First-principles data

niobium titanium vanadium silicide (Nb2TiVSi4) (space group Pmm2), -1.2% uniaxial strain parallel to [100]
functional: PBEsol
average DOS within approximately ±0.2 eV of the Fermi level: 0.491 states/eV per atom
strain energy per atom: 0.569 meV per atom
uniaxial stress σ (positive in tension): -0.707 GPa

niobium boride (Nb2B) (space group P-3m1), lattice fixed to that of Nb2C
functional: PBEsol
average DOS within approximately ±0.2 eV of the Fermi level: 0.612 states/eV per atom
average vF: 4.176 10⁵ m/s
direction-averaged ωp: 4.868 eV
ab-plane unscreened plasma frequency: 5.348 eV
ωp ∥ c: 3.728 eV
mean ρ0 × λ over crystal directions: 9.743 10⁻¹⁶ Ω m²

Be5Sc intermetallic (space group P6/mmm)
functional: vdW-DF-cx
average DOS within approximately ±0.2 eV of the Fermi level: 0.259 states/eV per atom

vanadium niobium sulfide (VNbS4) (space group Cmmm), biaxially strained by +1% in the (001) plane
functional: PBE
average DOS within approximately ±0.2 eV of the Fermi level: 0.693 states/eV per atom
spin polarisation of the electronic states near the Fermi level: 26.65 %
largest atomic spin magnetic moment: 0.931 μB
strain energy per atom: 2.095 meV per atom
average in-plane stress (tensile positive): 1.874 GPa

molybdenum scandium nitride (Mo3ScN) (space group Pm-3m), pressure: 1.5 GPa
functional: PBEsol
average DOS within approximately ±0.2 eV of the Fermi level: 0.998 states/eV per atom

platinum telluride (PtTe), isolated sheet
functional: r2SCAN+rVV10
average DOS within approximately ±0.2 eV of the Fermi level: 0.543 states/eV per atom

Hf2Ti3B2C3 (space group Cm), biaxially strained by -0.5% in the (010) plane
functional: LDA
average DOS within approximately ±0.2 eV of the Fermi level: 0.304 states/eV per atom

tungsten titanium oxide (WTiO4) (space group Cmmm)
functional: optB88-vdW
average DOS within approximately ±0.2 eV of the Fermi level: 0.644 states/eV per atom

ordered Sn1.5Si0.5C (space group P3m1), lattice fixed to that of Ge3SiC2
functional: rVV10
remark: doubtful
average DOS within approximately ±0.2 eV of the Fermi level: 0.270 states/eV per atom

WMoN2 (space group Imm2), +1% uniaxial strain along [100], other dimensions held
functional: r2SCAN
remark: doubtful: the average over energy may be far from the value at the Fermi level itself, and can even change the other way
average DOS within approximately ±0.2 eV of the Fermi level: 0.413 states/eV per atom

GaHg intermetallic (space group P213), -2% uniaxial strain parallel to [001]
functional: LDA
average DOS within approximately ±0.2 eV of the Fermi level: 0.441 states/eV per atom

CoNiGeSi (space group P21), biaxially strained by -1.5% in the (010) plane
functional: LDA
average DOS within approximately ±0.2 eV of the Fermi level: 0.480 states/eV per atom